Computed values

DFT (LDA) gives the D024 TiNi₃ (0001) surface (d_slab = 14.4 Å) (remark: doubtful: it includes the strain energy of another functional's geometry) a surface energy of 2.7 J/m². HSEsol gives the tetragonal MnNiN₂ (110) surface [I-42d, #122] (d_slab = 7.5 Å) (remark: doubtful: it includes the strain energy of another functional's geometry) a surface energy of 1.3 J/m². AM05 predicts that the (010) surface of Ti3Cu2Al4 [C2/m] (6.4 Å film) (remark: doubtful: it includes the strain energy of another functional's geometry) has a surface energy of 2.0 J/m². DFT-HSE06 predicts that the cubic WPt₁₂ (001) surface [Im-3, #204] (d_slab = 3.7 Å) (remark: doubtful: it includes the strain energy of another functional's geometry) has a surface energy of 2.1 J/m². DFT-HSE06 gives the hexagonal Mg₃Y₃Pt₂Al (10-10) surface [P-62m, #189] (d_slab = 12.9 Å) (remark: doubtful: it includes the strain energy of another functional's geometry) a surface energy of 1.2 J/m². PET-OMAD-S (machine-learned potential) gives the orthorhombic Ba₂AuSe (001) surface [Cmcm, #63] (d_slab = 11.8 Å) a surface energy of 0.5 J/m². PET-OMAD-S (machine-learned potential) gives the tetragonal RbCaSb (100) surface [P4/nmm, #129] (d_slab = 8.0 Å) a surface energy of 0.4 J/m². DFT-r2SCAN predicts that the trigonal Ru₄RhNi (11-20) surface [P3m1, #156] (d_slab = 4.0 Å) has a surface energy of 3.1 J/m². PET-OMAD-S (machine-learned potential) predicts that the (001) surface of BaPtGe [P213] (10.1 Å film) has a surface energy of 0.9 J/m². DFT-HSE06 gives the (10-10) surface of Mo3Co3Al2 [R32] (10.0 Å film) (remark: doubtful: it includes the strain energy of another functional's geometry) a surface energy of 2.4 J/m². DFT-r2SCAN gives the tetragonal BaIrNiAs₂ (100) surface [I-4m2, #119] (d_slab = 8.0 Å) a surface energy of 0.6 J/m². DFT-PBEsol gives the tetragonal LiSr₂RuO₆ (100) surface [I4/m, #87] (d_slab = 5.4 Å) a surface energy of 1.1 J/m². DFT-r2SCAN predicts that the trigonal SrCaAg₂As₂ (11-20) surface [P-3m1, #164] (d_slab = 4.5 Å) has a surface energy of 0.8 J/m². DFT-r2SCAN gives the (010) surface of TaWMo3 [Cm] (6.7 Å film) a surface energy of 3.2 J/m². DFT-HSE06 predicts that the hexagonal MgZnGa (11-20) surface [P-6m2, #187] (d_slab = 10.8 Å) (remark: doubtful: it includes the strain energy of another functional's geometry) has a surface energy of 0.8 J/m². DFT-r2SCAN predicts that the hexagonal NbPtGe (11-20) surface [P-6m2, #187] (d_slab = 6.5 Å) has a surface energy of 1.7 J/m². HSE12s predicts that the orthorhombic KAuSe (010) surface [Cmcm, #63] (d_slab = 12.2 Å) (remark: doubtful: it includes the strain energy of another functional's geometry) has a surface energy of 0.2 J/m². SevenNet-l3i5 (machine-learned potential) gives the tetragonal FeCo₂Pt₅Ni₂ (110) surface [P4/mmm, #123] (d_slab = 7.6 Å) a surface energy of 2.0 J/m². PET-OMat-S (machine-learned potential) predicts that the cubic PtGeTe (001) surface [P2₁3, #198] (d_slab = 12.5 Å) has a surface energy of 0.7 J/m². PET-OMat-S (machine-learned potential) gives the (001) surface of TaNb4Se2S2 [C2/m] (20.8 Å film) a surface energy of 0.5 J/m². mBEEF gives the orthorhombic scandium(III) telluride (100) surface [Fddd, #70] (d_slab = 8.1 Å) (remark: doubtful: it includes the strain energy of another functional's geometry) a surface energy of 0.6 J/m². DFT-PBEsol predicts that the (010) surface of MgTi4N5 [Immm] (4.2 Å film) has a surface energy of 1.4 J/m². AM05 gives the monoclinic germanium dioxide (001) surface [C2/m, #12] (d_slab = 15.1 Å) (remark: doubtful: it includes the strain energy of another functional's geometry) a surface energy of 0.5 J/m². MACE-MPA-0 (machine-learned potential) gives the (100) surface of Sr2Pt2In [C2/c] (19.9 Å film) a surface energy of 0.7 J/m². MS1 predicts that the tetragonal MgSc₂Fe (110) surface [P4/mmm, #123] (d_slab = 4.4 Å) (remark: doubtful: it includes the strain energy of another functional's geometry) has a surface energy of 1.3 J/m². DFT-r2SCAN predicts that the tetragonal Y₂Sb (101) surface [P4/nmm, #129] (d_slab = 11.7 Å) has a surface energy of 1.3 J/m². MACE-MPA-0 (machine-learned potential) gives the orthorhombic Sr₂Cu₃O₅ (100) surface [Cmmm, #65] (d_slab = 7.8 Å) a surface energy of 0.8 J/m². DFT-HSE06 gives the monoclinic MnCo₄Ni₈ (100) surface [C2/m, #12] (d_slab = 3.9 Å) (remark: doubtful: it includes the strain energy of another functional's geometry) a surface energy of 2.0 J/m². PET-OMAD-S (machine-learned potential) predicts that the tetragonal YCu₄Zn₂ (100) surface [I4/mmm, #139] (d_slab = 12.7 Å) has a surface energy of 1.6 J/m². SevenNet-0 (machine-learned potential) gives the monoclinic Ca₂FeN₂ (001) surface [C2/m, #12] (d_slab = 11.2 Å) (remark: not the ground state) a surface energy of 0.7 J/m². mBEEF predicts that the orthorhombic TaPt₂ (001) surface [Pnma, #62] (d_slab = 17.0 Å) (remark: doubtful: it includes the strain energy of another functional's geometry) has a surface energy of 2.1 J/m². DFT-r2SCAN predicts that the trigonal InAlAs₂ (11-20) surface [P3m1, #156] (d_slab = 16.6 Å) has a surface energy of 0.6 J/m².